DFT results

Formula, Space group, Case, Theory, Remark, Orientationally averaged effective hole mass (harmonic average) [m₀]
monoclinic HfCa3Sr3O8, "C2/m, no. 12", +1% [001] uniaxial strain, r2SCAN, doubtful, 1.216